Simulation summary

Na3TiF8 [Cmcm, no. 63] was studied in DFT-r2SCAN, where its density equals 2.80 g cm⁻³, its E_hull (compound itself excluded from the hull) equals 25 meV atom⁻¹ and its E_coh equals 4.32 eV per atom.
Within DFT-PBE, RbMnVS4 [I-4, no. 82] is found to have a density of 2.67 g cm⁻³ and an E_coh of 4.07 eV per atom.
Within r²SCAN+rVV10, KGdSiTe4 [P21] is found to have a density of 5.07 g cm⁻³, an E_hull (compound itself excluded from the hull) of 8 meV atom⁻¹ and an E_coh of 3.83 eV per atom.
ThZr2H7 [I4_1md, no. 109] was studied in DFT-r2SCAN, where its density equals 7.26 g cm⁻³, its E_hull (compound itself excluded from the hull) equals 37 meV atom⁻¹, its E_coh equals 3.93 eV per atom and its DOS at the Fermi level equals 0.27 per eV per atom.
Within DFT-PBE, MgTeO3 [P-31m, no. 162] is found to have a density of 3.16 g cm⁻³, an E_hull (compound itself excluded from the hull) of 13 meV atom⁻¹ and an E_coh of 4.38 eV per atom.
double perovskite Ba2LuBiO6 was studied in DFT-PBE, where its density equals 7.84 g cm⁻³, its E_hull (compound itself excluded from the hull) equals 7 meV atom⁻¹ and its E_coh equals 5.32 eV per atom.
Within r²SCAN+U, MnZrCl6 [R3] is found to have a density of 2.70 g cm⁻³ and an E_hull (compound itself excluded from the hull) of -9 meV atom⁻¹.
Within DFT-r2SCAN, Cr2BeB6 [P6/mmm, no. 191] is found to have a density of 4.31 g cm⁻³, an E_hull (compound itself excluded from the hull) of 81 meV atom⁻¹, an E_coh of 5.51 eV per atom and a DOS at the Fermi level of 0.21 per eV per atom.
Sc3B5C [P-62m] was studied in DFT-r2SCAN, where its density equals 3.84 g cm⁻³, its E_hull (compound itself excluded from the hull) equals -12 meV atom⁻¹, its E_coh equals 6.48 eV per atom and its DOS at the Fermi level equals 0.26 per eV per atom.
K2Si2O5 [I2_13, no. 199] was studied in DFT-r2SCAN, where its density equals 2.44 g cm⁻³, its E_hull (compound itself excluded from the hull) equals 84 meV atom⁻¹ and its E_coh equals 5.46 eV per atom. Measurements on K2Si2O5 (orthorhombic) find a density of 2.46 g/cm³.
CsTlAl2O4 [C2, no. 5] was studied in DFT-r2SCAN, where its density equals 5.70 g cm⁻³, its E_hull (compound itself excluded from the hull) equals 3 meV atom⁻¹ and its E_coh equals 5.21 eV per atom.
Within r²SCAN+rVV10, CrP2O7 [C2, no. 5] is found to have a density of 3.50 g cm⁻³, an E_coh of 5.36 eV per atom and a DOS at the Fermi level of 0.128 per eV per atom.
Within r²SCAN+U+rVV10, CaMn2O4 [P21/m] is found to have a density of 4.73 g cm⁻³ and an E_hull (compound itself excluded from the hull) of 30 meV atom⁻¹. Measurements on CaMn2O4 (marokite, Pbcm) find a density of 4.63 g/cm³ (calculated from X-ray cell).
In3AlH2Te4 [P2/m] was studied in DFT-r2SCAN, where its density equals 4.90 g cm⁻³, its E_hull (compound itself excluded from the hull) equals 60 meV atom⁻¹ and its E_coh equals 2.79 eV per atom.
Within DFT-r2SCAN, Co2BeGe2 [P-4c2, no. 116] is found to have a density of 7.53 g cm⁻³, an E_hull (compound itself excluded from the hull) of 173 meV atom⁻¹, an E_coh of 4.18 eV per atom and a DOS at the Fermi level of 0.12 per eV per atom.
BaNiN [Cmcm, no. 63] was studied in r²SCAN+rVV10, where its density equals 5.70 g cm⁻³, its E_coh equals 4.56 eV per atom and its DOS at the Fermi level equals 0.29 per eV per atom.